Q: What does PBEsol give for the (10-10) surface of Y2RuIn3 (P63/mmc) (15.0 Å film)?
A: The surface energy per unit area is 1.12 J m-2.

Q: What does r2SCAN give for Ba1 Bi1 F1 Mg1(100) surface (P4/nmm, no. 129) (11.6 Å thin film)?
A: The surface energy per unit area is 0.63 J m-2.

Task: estimate the SCAN+rVV10 result for ordered Sb$_{2}$Se$_{0.5}$Te$_{2.5}$(100) surface (Imm2, no. 44) (6.5 Å thin film) (remark: doubtful: it includes the strain energy of another functional's geometry).
Answer: surface energy per unit area 0.36 J m-2

Task: estimate the MS-PBEl result for the (110) surface of CuZnAs (F-43m) (10.1 Å film) (remark: doubtful: it includes the strain energy of another functional's geometry).
Answer: surface energy per unit area 0.76 J m-2

Q: What does r2SCAN give for Au1 V6(10$\bar{1}$0) surface (R$\bar{3}$, no. 148) (12.9 Å thin film)?
A: The surface energy per unit area is 2.49 J m-2.

Task: estimate the PBEsol result for B2 Ti2 W1(100) surface (P4/mbm, no. 127) (6.0 Å thin film).
Answer: surface energy per unit area 3.66 J m-2

Q: What does PET-OMAD-S (machine-learned potential) give for the (11-20) surface of 3R-CaGe2 (R-3m) (7.9 Å film)?
A: The surface energy per unit area is 0.95 J m-2.

Task: estimate the PBEsol result for Pt1 Rh2(100) surface (I4/mmm, no. 139) (8.1 Å thin film).
Answer: surface energy per unit area 2.70 J m-2

Q: What does PET-OMat-S (machine-learned potential) give for Ag1 Cu1 In2 S4(100) surface (I$\bar{4}$2m, no. 121) (11.3 Å thin film)?
A: The surface energy per unit area is 0.80 J m-2.

Q: What does r2SCAN give for Nb1 Rh1(101) surface (P4/mmm, no. 123) (6.8 Å thin film)?
A: The surface energy per unit area is 2.43 J m-2.

Q: What does HSE06 give for Cu2 Pd1(001) surface (I4/mmm, no. 139) (4.5 Å thin film) (remark: doubtful: it includes the strain energy of another functional's geometry)?
A: The surface energy per unit area is 1.42 J m-2.

Task: estimate the HSE06 result for the (100) surface of Mg2LaPd2 (I4/mmm) (8.2 Å film) (remark: doubtful: it includes the strain energy of another functional's geometry).
Answer: surface energy per unit area 0.97 J m-2

Task: estimate the WC result for the (010) surface of GaAlBAs3 (Cm) (5.6 Å film) (remark: doubtful: it includes the strain energy of another functional's geometry).
Answer: surface energy per unit area 0.85 J m-2

Task: estimate the vdW-DF2 result for Pt1 S1 Te1(001) surface (P2$_{1}$/m, no. 11) (13.4 Å thin film) (remark: doubtful: it includes the strain energy of another functional's geometry).
Answer: surface energy per unit area 0.40 J m-2

Q: What does r2SCAN+SOC give for the (010) surface of LaPdCuSn2 (P21/m) (6.7 Å film) (remark: doubtful: it includes the strain energy of another functional's geometry)?
A: The surface energy per unit area is 1.11 J m-2.

Q: What does PBEsol give for the (110) surface of Pt3Sb2 (Ibam) (16.7 Å film)?
A: The surface energy per unit area is 1.52 J m-2.

Task: estimate the HSE12 result for ordered YAs$_{0.2}$Sb$_{0.8}$(100) surface (I4/mmm, no. 139) (4.3 Å thin film) (remark: doubtful: it includes the strain energy of another functional's geometry).
Answer: surface energy per unit area 0.95 J m-2

Q: What does HSE06 give for Mg3 Se2 Te1(010) surface (Cc, no. 9) (13.0 Å thin film)?
A: The surface energy per unit area is 0.40 J m-2.

Task: estimate the HISS result for Nb1 Ni1 O4(110) surface (I4$_{1}$md, no. 109) (9.3 Å thin film) (remark: doubtful: it includes the strain energy of another functional's geometry).
Answer: surface energy per unit area 0.88 J m-2

Q: What does PBEsol give for Ba1 In5 Y4(110) surface (P4/mmm, no. 123) (10.7 Å thin film)?
A: The surface energy per unit area is 0.86 J m-2.

Q: What does LDA give for C1 Co1 Fe1 Ge2 La2(010) surface (Cm, no. 8) (8.0 Å thin film) (remark: doubtful: it includes the strain energy of another functional's geometry)?
A: The surface energy per unit area is 1.87 J m-2.

Task: estimate the r2SCAN result for the (11-20) surface of RbScTe2 (P63/mmc) (10.6 Å film).
Answer: surface energy per unit area 0.39 J m-2

Task: estimate the r2SCAN result for Al2 Ca1 Se4(100) surface (I422, no. 97) (7.4 Å thin film).
Answer: surface energy per unit area 0.16 J m-2

Q: What does HSEsol give for Nb1 Si2 Zr2(101) surface (P4/mbm, no. 127) (11.4 Å thin film) (remark: doubtful: it includes the strain energy of another functional's geometry)?
A: The surface energy per unit area is 2.76 J m-2.

Task: estimate the SevenNet-0 (machine-learned potential) result for La1 O1 Se2 Te1(100) surface (P4/nmm, no. 129) (4.1 Å thin film).
Answer: surface energy per unit area 0.16 J m-2

Task: estimate the HSE03 result for C1 Sc1 Sn1 Zr1(11$\bar{2}$0) surface (P$\bar{6}$m2, no. 187) (5.0 Å thin film) (remark: doubtful: it includes the strain energy of another functional's geometry).
Answer: surface energy per unit area 1.88 J m-2

Q: What does GAM give for ordered Zr$_{0.5}$Ti$_{0.5}$B$_{2}$(11$\bar{2}$0) surface (P6/mmm, no. 191) (9.3 Å thin film) (remark: doubtful: it includes the strain energy of another functional's geometry)?
A: The surface energy per unit area is 4.37 J m-2.

Q: What does PBEsol give for the (100) surface of NaNpCO5 (Pmn21) (9.7 Å film)?
A: The surface energy per unit area is 0.86 J m-2.

Q: What does MACE-MPA-0 (machine-learned potential) give for ordered Hf$_{0.2}$Ti$_{0.8}$C(110) surface (I4/m, no. 87) (9.8 Å thin film)?
A: The surface energy per unit area is 2.81 J m-2.

Q: What does r2SCAN+rVV10 give for Pd1 Te1(11$\bar{2}$0) surface (R3m, no. 160) (22.1 Å thin film) (remark: doubtful: it includes the strain energy of another functional's geometry)?
A: The surface energy per unit area is 0.66 J m-2.

Q: What does MS-PBEl give for In6 La5 Y1(010) surface (Immm, no. 71) (7.7 Å thin film) (remark: doubtful: it includes the strain energy of another functional's geometry)?
A: The surface energy per unit area is 1.00 J m-2.

Q: What does PET-MAD-S 1.6 (machine-learned potential) give for Pd1 S1(101) surface (P4$_{2}$/mmc, no. 131) (12.1 Å thin film)?
A: The surface energy per unit area is 0.87 J m-2.